Calculated properties

Compound, Symmetry, Case, Theory, Remark, Result
3C-SiC, F-43m, "interstitial N, net spin 1 μB at charge 0 and 0 μB at charge -1", DD-r²SCAN, "a lower electronic state was found; the carrier changes its orbital on the way; such barriers missed their lab check, and real ones can be far lower", "classical activation energy for electron capture at charge 0, from the CC diagram 0.34 eV; Marcus barrier height for electron trapping at the defect with charge 0 0.15 eV; hole capture barrier from Marcus theory (initial charge state -1) 0.57 eV"
beta-Si3N4, P63/m, "C on Si's site next to a vacancy of N, on the N site with 3 Si neighbours at a mean 1.74 Å, net spin 1 μB at charge 0 and 0 μB at charge -1, in a metastable form at charge 0", HSE06, "such barriers missed their lab check, and real ones can be far lower", "classical activation energy for electron capture at charge 0, from the CC diagram 0.63 eV; Marcus barrier height for electron trapping at the defect with charge 0 0.31 eV; hole capture barrier E_b (classical, CCD, initial charge state q = -1) 1.59 eV; hole capture barrier from Marcus theory (initial charge state -1) 1.40 eV"
wurtzite AlN, No. 186, "Mo-for-Al substitution, μ_tot(q = +2) = 1 μB, μ_tot(q = +1) = 2 μB", HISS, "from an extrapolated curve; such barriers missed their lab check, and real ones can be far lower", "hole capture barrier E_b (classical, CCD, initial charge state q = +1) 0.32 eV"
ordered Hf0.5Zr0.5O2, No. 7, "Si-for-Hf substitution, net spin moment: 0 μB for charge 0, 1 μB for charge -1, metastable defect configuration for charge 0", r²SCAN, "the host also self-traps holes; such barriers missed their lab check, and real ones can be far lower", "hole capture barrier E_b (classical, CCD, initial charge state q = -1) 2.05 eV"
c-Si, -, "C–Na defect pair (C_Si–Na_i), μ_tot(q = +1) = 0 μB, μ_tot(q = 0) = 1 μB", HISS, "one charge is never the lowest (negative U); the pair isn't bound at some charges; one vibration describes it poorly; from an extrapolated curve; such barriers missed their lab check, and real ones can be far lower", "classical activation energy for electron capture at charge +1, from the CC diagram 0.35 eV; Marcus barrier height for electron trapping at the defect with charge +1 0.15 eV; hole capture barrier from Marcus theory (initial charge state 0) 0.04 eV"
monoclinic HfO2, No. 14, "S–vacancy defect pair (S_O–Va_O), first O site 3-coordinate by Hf, mean 2.08 Å, second O site 3-coordinate by Hf, mean 2.08 Å, spin-only moments 0 μB (charge +2) and 1 μB (charge +1), charge +1 in a higher-lying local minimum", r²SCAN, "it has rearranged away from the named sites; from an extrapolated curve; such barriers missed their lab check, and real ones can be far lower", "classical activation energy for electron capture at charge +2, from the CC diagram 0.01 eV"
β-Ga2O3, No. 12, "Br-for-O substitution, on O bonded to 3 Ga at 1.91 Å on average, magnetization 0 μB per cell at charge +3 and 1 μB per cell at charge +2", HSE06, "one charge is never the lowest (negative U); from an extrapolated curve; such barriers missed their lab check, and real ones can be far lower", "classical activation energy for electron capture at charge +3, from the CC diagram 0.15 eV; Marcus barrier height for electron trapping at the defect with charge +3 0.15 eV"
InGaZnO4, P2/m, "Hf on In's site next to a vacancy of Ga, with its cations ordered, on the In site with 6 O neighbours at a mean 2.19 Å, net spin 1 μB at charge -1 and 0 μB at charge -2", HISS, "such barriers missed their lab check, and real ones can be far lower", "classical activation energy for electron capture at charge -1, from the CC diagram 0.05 eV; Marcus barrier height for electron trapping at the defect with charge -1 0.07 eV; hole capture barrier from Marcus theory (initial charge state -2) 0.07 eV"
anatase TiO2, No. 141, "vanadium-for-Ti substitution, μ_tot(q = +2) = 1 μB, μ_tot(q = +1) = 0 μB", HSE06, "the same atoms are lower as another defect; such barriers missed their lab check, and real ones can be far lower", "classical activation energy for electron capture at charge +2, from the CC diagram 0.45 eV"
α-Al2O3, No. 167, "Te-for-O substitution, net spin moment: 1 μB for charge +5, 0 μB for charge +4, metastable defect configuration for charge +4", HSE06, "it has rearranged away from the named sites; an unsure charge correction; such barriers missed their lab check, and real ones can be far lower", "hole capture barrier E_b (classical, CCD, initial charge state q = +4) 0.08 eV; hole capture barrier from Marcus theory (initial charge state +4) 0.07 eV"
cubic Y2O3, Ia-3, "Cu on Y's site, on the Y site with 6 O neighbours at a mean 2.28 Å, net spin 2 μB at charge 0 and 1 μB at charge -1, in a metastable form at charge 0", DD-r²SCAN, "the host also self-traps holes; from an extrapolated curve; such barriers missed their lab check, and real ones can be far lower", "hole capture barrier E_b (classical, CCD, initial charge state q = -1) 0.14 eV"
c-In2O3, -, "Os-for-In substitution, on In bonded to 6 O at 2.18 Å on average, magnetization 2 μB per cell at charge +3 and 3 μB per cell at charge +2, not the lowest-energy form at charge +3", HSE06, "the carrier changes its orbital on the way; such barriers missed their lab check, and real ones can be far lower", "classical activation energy for electron capture at charge +3, from the CC diagram 0.53 eV; Marcus barrier height for electron trapping at the defect with charge +3 0.64 eV"